{"compound": "delta-Ni2Al3", "space_group": "P-3m1", "method": "vdW-DF-C09", "remark": "doubtful: it includes the strain energy of another functional's geometry", "formation energy from the elements [eV per atom]": -0.60, "measured": "formation enthalpy = -67.5 kcal/mol, or -0.585 eV/atom (298 K)"}